α-AlF3(01-12) with one added AlF3 unit, ligand transfer F* + Zn(CH3)2 → CH3* + ZnF(CH3), which hands CH3 to the added Al atom (originally bonded to 5 F), 1.92 nm² cell | rev-vdW-DF2//r²SCAN+rVV10 (remark: not checked against measurements) | energy of the most stable bound configuration located relative to reactants at infinite separation -1.46 eV | energy change from the most tightly bound state found to the separated products 2.06 eV